crystal, symmetry, system, theory, result
As3SnZn2 (010) surface, "Cc, no. 9", 6.1 Å thick film, HSE06, electronic density of states near the Fermi level (within about 0.2 eV) 0.694 states/eV per atom
HfMn6Sn6 (10-11) surface, "P6/mmm, no. 191", 4.1 Å thick film, PBEsol, electronic density of states near the Fermi level (within about 0.2 eV) 0.879 states/eV per atom; spin polarisation of the electronic states near the Fermi level 8.67 %; maximum local spin moment 3.175 μ_B